Crystal, Symmetry, Method, Result
Sc4Mg3Fe, P4/mmm, DFT (r2SCAN), mean Bader charge (Sc) 0.98 e; mean Bader charge (Mg) -0.51 e; mean Bader charge (Fe) -2.42 e
La2PdTe, Cmcm, r2SCAN+rVV10, mean Bader charge (La) 1.43 e; mean Bader charge (Pd) -1.47 e; mean Bader charge (Te) -1.39 e
Li4MnV3O8, C2/m, r2SCAN+U, mean Bader charge (Li) 0.90 e; mean Bader charge (Mn) 1.77 e; mean Bader charge (V) 1.89 e; mean Bader charge (O) -1.38 e
ScNb4Mn5, P4/mmm, DFT (r2SCAN), mean Bader charge (Sc) 1.23 e; mean Bader charge (Nb) 0.62 e; mean Bader charge (Mn) -0.74 e
AgSb4Te7, P-3m1, r2SCAN+rVV10, mean Bader charge (Ag) 0.19 e; mean Bader charge (Sb) 0.59 e; mean Bader charge (Te) -0.37 e
KCaInTe3, Cmcm, r2SCAN+rVV10, mean Bader charge (K) 0.82 e; mean Bader charge (Ca) 1.47 e; mean Bader charge (In) 0.73 e; mean Bader charge (Te) -1.01 e
Sc4AsPS2, P2/m, DFT (r2SCAN), mean Bader charge (Sc) 1.67 e; mean Bader charge (As) -1.76 e; mean Bader charge (P) -1.88 e; mean Bader charge (S) -1.53 e
Ca2Mg2Bi3, C2/m, r2SCAN+rVV10, mean Bader charge (Ca) 1.41 e; mean Bader charge (Mg) 1.51 e; mean Bader charge (Bi) -1.94 e
AgNiCoF6, C2/c, r2SCAN+U, mean Bader charge (Ag) 0.92 e; mean Bader charge (Ni) 1.49 e; mean Bader charge (Co) 1.93 e; mean Bader charge (F) -0.72 e
AgAu2Zn2, P4/mbm, DFT (r2SCAN), mean Bader charge (Ag) 0.11 e; mean Bader charge (Au) -0.64 e; mean Bader charge (Zn) 0.58 e
C6H15BrN2O4, P21, r2SCAN+rVV10, mean Bader charge (C) 0.67 e; mean Bader charge (H) 0.27 e; mean Bader charge (O) -1.27 e; mean Bader charge (N) -1.13 e; mean Bader charge (Br) -0.72 e
Ca5Mg4Rh4, I4/m, DFT (r2SCAN), mean Bader charge (Ca) 1.25 e; mean Bader charge (Mg) 1.33 e; mean Bader charge (Rh) -2.89 e
ScNb4Ru5, P4/mmm, DFT (r2SCAN), mean Bader charge (Sc) 1.52 e; mean Bader charge (Nb) 1.16 e; mean Bader charge (Ru) -1.23 e
K2NiO2, I4/mmm, r2SCAN+U, mean Bader charge (K) 0.83 e; mean Bader charge (Ni) 0.75 e; mean Bader charge (O) -1.20 e
ScPdCu4, F-43m, DFT (r2SCAN), mean Bader charge (Sc) 1.64 e; mean Bader charge (Pd) -0.68 e; mean Bader charge (Cu) -0.24 e
MgTaMoO6, P42nm, r2SCAN+U, mean Bader charge (Mg) 1.77 e; mean Bader charge (Ta) 3.05 e; mean Bader charge (Mo) 2.71 e; mean Bader charge (O) -1.26 e
K8AuI4Br3, R-3m, r2SCAN+rVV10, mean Bader charge (K) 0.83 e; mean Bader charge (Au) -0.81 e; mean Bader charge (I) -0.82 e; mean Bader charge (Br) -0.85 e
La5Co2Te2, Cmcm, r2SCAN+rVV10, mean Bader charge (La) 1.05 e; mean Bader charge (Co) -1.21 e; mean Bader charge (Te) -1.43 e
YWN3, C2/c, DFT (r2SCAN), mean Bader charge (Y) 2.14 e; mean Bader charge (W) 2.49 e; mean Bader charge (N) -1.54 e
BaCrF6, C2/m, r2SCAN+U, mean Bader charge (Ba) 1.79 e; mean Bader charge (Cr) 2.33 e; mean Bader charge (F) -0.69 e
ZrIrSn, F-43m, DFT (r2SCAN), mean Bader charge (Zr) 1.73 e; mean Bader charge (Ir) -1.91 e; mean Bader charge (Sn) 0.19 e
Co2FeAl, P4/mmm, DFT (r2SCAN), mean Bader charge (Co) -1.09 e; mean Bader charge (Fe) 0.29 e; mean Bader charge (Al) 1.89 e
K2RhPu3O12, P1, r2SCAN+U, mean Bader charge (K) 0.91 e; mean Bader charge (Rh) 1.62 e; mean Bader charge (Pu) 2.71 e; mean Bader charge (O) -0.96 e
Cs2UI2Br4, I4/mmm, r2SCAN+U, mean Bader charge (Cs) 0.87 e; mean Bader charge (U) 2.18 e; mean Bader charge (I) -0.65 e; mean Bader charge (Br) -0.66 e
C16H13BrO2, P21, r2SCAN+rVV10, mean Bader charge (C) 0.10 e; mean Bader charge (H) 0.07 e; mean Bader charge (O) -1.20 e; mean Bader charge (Br) -0.04 e
BaTi2O5, C2/m, DFT (r2SCAN), mean Bader charge (Ba) 1.63 e; mean Bader charge (Ti) 2.30 e; mean Bader charge (O) -1.24 e
HfVF6, Fm-3m, r2SCAN+U, mean Bader charge (Hf) 2.93 e; mean Bader charge (V) 1.69 e; mean Bader charge (F) -0.77 e
Hf2Au2Zn15, R-3m, DFT (r2SCAN), mean Bader charge (Hf) 1.54 e; mean Bader charge (Au) -0.92 e; mean Bader charge (Zn) -0.08 e
Rh4Pt5Zn, P4/mmm, DFT (r2SCAN), mean Bader charge (Rh) 0.20 e; mean Bader charge (Pt) -0.29 e; mean Bader charge (Zn) 0.65 e
KPbInCl4, I4mm, r2SCAN+rVV10, mean Bader charge (K) 0.89 e; mean Bader charge (Pb) 1.31 e; mean Bader charge (In) 0.78 e; mean Bader charge (Cl) -0.74 e
VAgGa, P21/m, DFT (r2SCAN), mean Bader charge (V) 0.66 e; mean Bader charge (Ag) -0.26 e; mean Bader charge (Ga) -0.39 e
Ba2AuGa3Ge4, P-4m2, DFT (r2SCAN), mean Bader charge (Ba) 1.28 e; mean Bader charge (Au) -0.78 e; mean Bader charge (Ga) 0.04 e; mean Bader charge (Ge) -0.47 e